Simulation summary

DFT-HSE06 predicts that a neutral vacancy on the O sublattice (site 3 of 3) in Sr2Zn3O5 (No. 71) (relative to the pure elements, supercell of 50 atoms) (remark: doubtful: it includes the strain energy of another functional's geometry) has a formation enthalpy of 4.15 eV.

DFT-r2SCAN gives Cs2CuMnI2Cl4 (No. 69) an orientationally averaged effective hole mass (harmonic average) of 0.369 m_0 and a largest single-site spin moment (m_max) of 4.277 μB.

PBEsol+DMFT gives FePt4Zn (P4/mmm) a largest screened d-shell local moment in the paramagnetic phase of 2.551 μB and a largest instantaneous d-electron local moment of 2.773 μB.

DFT-r2SCAN gives CaZn(110) surface (No. 221) (20.4-Å-thick slab) a work function φ of 3.06 eV.

DFT-r2SCAN gives MgHfPt2Bi2(110) surface (No. 122) (9.1-Å-thick slab) (remark: doubtful: it includes the strain energy of another functional's geometry) a surface energy per unit area of 1.09 J m⁻².

DFT-PBEsol predicts that CaBi2O4(010) surface (No. 43) (6.0-Å-thick slab) has a surface energy per unit area of 0.51 J m⁻².

LDA (VWN) predicts that SrCaMg4Pt2 (No. 6) has an electronic density of states near the Fermi level (within about 0.4 eV) of 0.524 states/eV per atom.

DFT-PBEsol predicts that a Ge dopant on an O site (site 2 of 5) in β-magnesium molybdate (substituted fraction x = 1/32) has a net μ_spin per cell of 2 μB.

MACE-MPA-0 (machine-learned potential) gives BeCdPb2As4 (I-42m) an arithmetic mean of the Voigt and Reuss shear moduli of 16.69 GPa, a Hill-averaged Young's modulus of 45.42 GPa, an elastic modulus C11 of 72.69 GPa, an elastic modulus C12 of 51.14 GPa, an elastic modulus C13 of 45.95 GPa and an elastic modulus C33 of 62.57 GPa.

r²SCAN+SOC gives Ca2RuPt3Si4 (No. 115) an electronic density of states near the Fermi level (within about 0.4 eV) of 0.358 states/eV per atom.

DFT (LDA) predicts that K2NaSbO4 (No. 82) has an average electron effective mass of 0.46 m_0.

PBEsol+D3 predicts that a neutral O interstitial in Cs2PbCl6 (P-3) (27-atom cell, from the pure elements) (remark: doubtful: it includes the strain energy of another functional's geometry) has a formation enthalpy of 0.18 eV.

DFT-r2SCAN predicts that the (100) surface of Cd4SnS5 (I4/mmm) (7.7 Å film) has a calculated bandgap of 0.76 eV.

optPBE-vdW predicts that SrIrSi (No. 198) has an electronic density of states near the Fermi level (within about 0.4 eV) of 0.591 states/eV per atom.

DFT-PBEsol predicts that Ba3Zn2P4 (No. 12) (remark: without LO-TO splitting) has a top zone-centre optical mode of 416 cm^-1.

DFT (LDA) gives Sr2Ir2Si(100) surface (No. 15) (9.6-Å-thick slab) (remark: doubtful: it includes the strain energy of another functional's geometry) a surface energy per unit area of 1.19 J m⁻².

rVV10 predicts that a 2D slab of 1T-palladium diselenide (No. 164) (1L nanosheet) has a cleaving energy of 0.67 J m⁻².

PBEsol+DMFT predicts that MnCoSe2 (P-4m2) has a largest screened d-shell local moment in the paramagnetic phase of 2.835 μB and a largest instantaneous d-electron local moment of 3.263 μB.

DFT-r2SCAN gives the (10-10) surface of MgSc2N (P63/mmc) (11.1 Å film) a work function φ of 3.11 eV.

PET-OMat-S+D3(BJ) (machine-learned potential) gives a neutral vacancy on the S sublattice (site 4 of 6) in Cd5ZnS6 (No. 6) (relative to the pure elements, supercell of 24 atoms) a formation enthalpy of 3.02 eV.

DFT-HSE06 predicts that a thin (100)-oriented layer of AuIn8Bi2 (approximately 8 Å thick, indexed in the ordered unit cell, with Sn on the outermost In sites) has a work function φ of 4.13 eV.

DFT-r2SCAN gives TiPtAl2 (P4/mmm) a length of lattice vector a of 2.919 angstrom, a c-axis length of 7.148 angstrom, a D_calc of 8.096 g cm⁻³, an average nearest-neighbor distance of 2.687 angstrom and a mean separation ⟨d⟩ between platinum and its 12 closest neighbors of 2.734 angstrom.

DFT (LDA) predicts that Sr4HgPb2 (No. 166) has a calculated bandgap of 0.15 eV.

DFT-PBEsol predicts that Ba2Mg2Sb2O (No. 194) has a calculated largest spacing between adjacent energy levels near the Fermi level of 0.799 eV and a calculated E_gap (HOMO-LUMO) of 0.799 eV.